- BaSrIn2O5 (Cm): DFT-PBE average bond length from Ba to its 7 closest atoms 2.778 angstrom, average bond length from Sr to its 7 closest atoms 2.712 angstrom